AgCuHgGaS4 in I-4, wavelength: 1064, thickness: 10 | r2SCAN meta-GGA | color coordinate a* -5 | yellowness (b*) -8 | CIE 1976 a,b chroma 10 | integrated solar absorptance A$_{sol}$ of an optically flat surface 72 % | visible light transmission (VLT) at 10 nm film thickness 83 % | bandwidth of hyperbolic dispersion 0.00 eV
Cd$_{2}$B$_{9}$N$_{9}$ in P2/m, wavelength: 633, thickness: 10 | r2SCAN meta-GGA | color coordinate a* -13 | yellowness (b*) 60 | CIE 1976 a,b chroma 62 | integrated solar absorptance A$_{sol}$ of an optically flat surface 43 % | visible light transmission (VLT) at 10 nm film thickness 81 % | bandwidth of hyperbolic dispersion 1.80 eV